DFT results

Compound; Space group; Method; Result
tetragonal Ni5GaS; No. 123; r2SCAN; "elastic constant (C11) 277 GPa; elastic constant (C12) 162 GPa; elastic constant (C13) 152 GPa; elastic constant (C33) 264 GPa; elastic constant (C44) 83.8 GPa; elastic constant (C66) 91.7 GPa"
orthorhombic CaMg6Cu6; No. 71; r2SCAN; "absorption of a small sphere in water (400 to 700 nm) 26 μm²/μm³; absorption of a small sphere in water (700 to 1350 nm) 1.7 μm²/μm³"